Simulation summary

r2SCAN molecular dynamics run on bare Pt(111) slab, one impact of a neutral 6.8 eV Xe atom, impact at 30° to the surface normal on a slab at 0 K, incoming line at perpendicular distances of 2.00 and 1.15 Å from two uppermost Pt atoms (remark: not checked against measurements; one trajectory, not a mean) finished: kinetic energy Ek of Xe after scattering from the surface = 2.86 eV, reflected Xe energy as a percentage of its incident energy = 42.1 %, θ_out of reflected Xe w.r.t. the surface normal = 41 degrees, scattering angle of reflected Xe relative to the incident direction = 110 degrees